First-principles data

Compound  Space group  Theory  Result
Zr8Fe3Ni  P422  HSEsol  cell volume per atom 18.1 Å^3/atom
tetragonal CaYNi2  P4/mmm, No. 123  r2SCAN+rVV10  ΔHf -0.13 eV/atom
orthorhombic VRuPtPd  Pmmm, No. 47  PET-MAD-S 1.6 (machine-learned potential)  ΔHf -0.27 eV/atom
GaAl2As2Sb  I-4m2  LDA  cell volume per atom 24.3 Å^3/atom